Calculated properties

Within B2GP-PLYP-D3(BJ)//ωB97X-D3(BJ), the HfCl(NH$_{2}$)$_{2}$⁺ + Cl + 2e⁻ channel in electron ionization of gaseous HfCl$_{2}$(NH$_{2}$)$_{2}$ (remark: not checked against measurements) is found to have a 0 K thermochemical limit for the reaction of 11.83 eV.
MoCl⁻ formation from gaseous MoCl(CO) by electron-induced dipolar dissociation with loss of CO⁺ was studied in CCSD(T)//ωB97X-D3(BJ) (remark: not checked against measurements; a ground state's spin is unsure), where its 0 K thermochemical limit for the reaction equals 14.18 eV.
Within ωB97M-V//ωB97X-D3(BJ), the gas-phase dissociative ionization e⁻ + Nb(NH2)2 → Nb(NH2)⁺ + NH2 + 2 e⁻ (remark: not checked against measurements) is found to have a 0 K thermochemical limit for the reaction of 10.45 eV.
Within r2SCAN-D4//ωB97X-D3(BJ), the gas-phase dissociative electron attachment e⁻ + InF3(OMe2) → InF2(OMe2) + F⁻ (remark: not checked against measurements) is found to have a 0 K thermochemical limit for the reaction of 1.35 eV.
SbO$_{2}$⁻ formation through loss of neutral OH in DEA to gaseous SbO$_{2}$(OH) was studied in PBE0-D3(BJ)//ωB97X-D3(BJ) (remark: not checked against measurements), where its 0 K thermochemical limit for the reaction equals -0.70 eV.
Within CCSD(T)//ωB97X-D3(BJ), the gas-phase dissociative ionization e⁻ + YH2(OH) → YH2⁺ + OH + 2 e⁻ (remark: not checked against measurements) is found to have a 0 K thermochemical limit for the reaction of 11.92 eV.
the N-loss channel forming CF⁻ in DEA to gaseous FCN (parent molecule: cyanogen fluoride) was studied in r2SCAN-D4//ωB97X-D3(BJ) (remark: not checked against measurements), where its 0 K thermochemical limit for the reaction equals 6.43 eV.
the gas-phase dissociative ionization e⁻ + iPrNH2 → NHiPr + H⁺ + 2 e⁻ (parent molecule: isopropylamine) was studied in CCSD(T)//ωB97X-D3(BJ), where its 0 K thermochemical limit for the reaction equals 17.86 eV.
Within CCSD(T)//ωB97X-D3(BJ), the gas-phase dissociative ionization e⁻ + SiMe2(OEt) → SiMe2⁺ + OEt + 2 e⁻ (remark: not checked against measurements; a structure keeps a stray imaginary mode) is found to have a 0 K thermochemical limit for the reaction of 11.62 eV.
the gas-phase ion-pair formation e⁻ + WO2S → WO2⁺ + S⁻ + e⁻ was studied in r2SCAN-D4//ωB97X-D3(BJ) (remark: not checked against measurements), where its 0 K thermochemical limit for the reaction equals 11.20 eV.
dissociative electron capture by gaseous SnCl(NH$_{2}$) to give Sn(NH$_{2}$) + Cl⁻ was studied in ωB97M-V//ωB97X-D3(BJ) (remark: not checked against measurements), where its 0 K thermochemical limit for the reaction equals 0.52 eV.
the In⁺ + SiH$_{3}$ + 2e⁻ product channel in the electron ionization of gas-phase In(SiH$_{3}$) was studied in B2GP-PLYP-D3(BJ)//ωB97X-D3(BJ) (remark: not checked against measurements), where its 0 K thermochemical limit for the reaction equals 7.80 eV.